According to HISS, the (010) surface of Ti2CrCN2 (space group Immm) (8.3 Å film) has a magnetization M of 0.52 μB per atom.
According to HSE06, the Fe2Sb3 (10-11) surface (space group R-3c) (7.8 Å thick layer) has a magnetization M of 1.00 μB per atom.
At the PBEsol level, the TiRuCoGe (110) surface (space group F-43m) (6.3 Å thick layer) shows a magnetization M of 0.00 μB per atom.
According to PBEsol, Ti6Nb3Fe2Co (space group Cmmm) has a magnetization M of 0.05 μB per atom.
At the optB88-vdW level, the WIrCo2 (010) surface (space group Cmcm) (8.9 Å thick layer) shows a magnetization M of 0.28 μB per atom.
According to r²SCAN, the GdCuGe (11-20) surface (space group P6_3/mmc) (8.4 Å thick layer) has a magnetization M of 2.36 μB per atom.
According to r²SCAN, the (110) surface of Ti4CoZn3 (space group P4/mmm) (8.5 Å film) has a magnetization M of 0.39 μB per atom.
According to PBEsol, Fe4CoPd2Ni (space group I4/mmm) has a magnetization M of 1.73 μB per atom.
At the HSE12s level, CrNbCN (space group R3m) shows a magnetization M of 0.50 μB per atom.
At the r²SCAN level, the (311) surface plane of MoO2 (molybdenum dioxide) (space group Fm-3m) (8.9 Å thick layer) shows a magnetization M of 0.67 μB per atom.
At the HISS level, RbGdO2 (space group R-3m) shows a magnetization M of 1.75 μB per atom.
At the PBEsol level, the (10-10) surface of BaMnP2Se8 (space group P-3) (5.3 Å film) (remark: doubtful) shows a magnetization M of 0.33 μB per atom.
According to HSE06, the FePt4Zn (110) surface (space group P4/mmm) (3.9 Å thick layer) has a magnetization M of 0.76 μB per atom.
At the r2SCAN+rVV10 level, Co3TlInO8 (space group Cm) shows a magnetization M of 0.08 μB per atom.
At the PBEsol+SOC level, the Ir2CoZn (100) surface (space group I-4m2) (3.7 Å thick layer) shows a magnetization M of 0.31 μB per atom.
According to r²SCAN, the (110) surface of Hf4ZrCo5 (space group P4/mmm) (4.4 Å film) (remark: doubtful) has a magnetization M of 0.07 μB per atom.
At the PBEsol level, Ba4HfRu3O12 (space group R-3m) shows a magnetization M of 0.16 μB per atom.
At the PBEsol level, the CrPdAs (001) surface (space group Pnma) (15.1 Å thick layer) shows a magnetization M of 1.01 μB per atom.
At the PBEsol level, the (110) surface of K2Pd2CoS4 (space group Fmmm) (10.5 Å film) shows a magnetization M of 0.22 μB per atom.
At the PBEsol+SOC level, MgMnNi2N (space group P4/mmm) shows a magnetization M of 0.54 μB per atom.
According to HSE12s, the (110) surface plane of CoCrO4 (cobalt chromate) (space group Cmcm) (4.5 Å thick layer) has a magnetization M of 0.50 μB per atom.
At the PBEsol level, the (100) surface of NbNi8 (space group I4/mmm) (11.2 Å film) shows a magnetization M of 0.24 μB per atom.
According to PBEsol, Co5PtNi2 (space group Cm) has a magnetization M of 1.24 μB per atom.
At the HISS level, Co2PtNiCu4 (space group P3m1) shows a magnetization M of 0.61 μB per atom.
According to LDA, Sc2Mn2CSi2 (space group I4/mmm) has a magnetization M of 0.58 μB per atom.
At the HSE06 level, Gd3Ag3Si2Ge (space group P-62m) shows a magnetization M of 2.35 μB per atom.
According to HLE17, the CrCoP (010) surface (space group Pnma) (7.0 Å thick layer) has a magnetization M of 1.43 μB per atom.
According to HSE06, the (110) surface of ScHfRhCo (space group F-43m) (8.9 Å film) has a magnetization M of 0.16 μB per atom.
At the PBEsol level, the (10-11) surface of HfMn6Sn6 (space group P6/mmm) (12.2 Å film) shows a magnetization M of 1.06 μB per atom.
According to r2SCAN+rVV10, Mn6GeSn (space group Pm-3) has a magnetization M of 2.81 μB per atom.
According to PBEsol, the YCo2P2 (100) surface (space group P4/nmm) (3.9 Å thick layer) (remark: doubtful) has a magnetization M of 0.12 μB per atom.
According to r²SCAN, a (001) film of Co5Ni2 (about 11 Å thick ({210} on the underlying cubic axes), with Cu for the outermost Co) has a magnetization M of 1.25 μB per atom.